{"formula": "α-cristobalite SiO₂(101) surface with 4.9 single silanol groups per nm²", "case": "surface O atom (bonded to H and Si, and to In of the adsorbate; donating an H bond to O; level with the adsorbate-free surface's top heavy atom) beside intact adsorbed InEt3, coverage 0.61 × 10¹⁴ cm⁻²", "xc": "PBEsol ΔSCF on r2SCAN+rVV10 geometries", "remark": "its lab check passed, but had no case like this", "O 1s XPS binding energy referred to the vacuum level of the surface before adsorption and calibrated to a single measured peak [eV]": 538.55, "ΔBE(O 1s) vs. the substrate peak [eV]": 0.61}